DFT results

Task: estimate the r2SCAN-D4//PBE0-D3(BJ) result for the gas-phase reaction SnI4 → SnI3 + I.
Answer: bond dissociation enthalpy at 298 K 205.4 kJ/mol

Q: What does harmonic transition-state theory on rev-vdW-DF2 give for SiClCH3(ads) → CH3(ads) + SiCl(ads) on Cu(111) (remark: this method missed its lab check on barriers)?
A: The log10 of the forward rate constant in s⁻¹ (200 °C) is -0.6, the log10 of the forward rate constant in s⁻¹ (300 °C) is 1.7, the log10 of the forward rate constant in s⁻¹ (400 °C) is 3.3 and the log10 of the backward rate constant in s⁻¹ (300 °C, per site at unit coverages) is 9.0.

Q: What does DFT-r2SCAN give for an O atom (bonded to 1 Ga and 3 Zn; 3.16 Å from the defect) at an O vacancy holding two H (charge +2; as one H on metal and a hydroxyl; the missing O was bonded to 1 Ga and 3 Zn; nearest metals Ga at 1.8 Å, Zn at 2.1 Å, Zn at 2.3 Å, Zn at 2.8 Å and Zn at 3.3 Å) in amorphous indium gallium zinc oxide with an atomic ratio of In:Ga:Zn = 1:3:6 (remark: such values missed their lab check; a learned potential made the glass; the structure isn't a minimum in HSE06)?
A: The quadrupole coupling C_Q of ¹⁷O is 3.65 MHz and the field-gradient asymmetry η is 0.10.

Q: What does PBE0-D3(BJ)//ωB97X-D3(BJ) give for gaseous SiF2BrI (name: bromodifluoroiodosilane)?
A: The vertical ionization energy is 10.23 eV and the adiabatic ionization energy is 10.03 eV.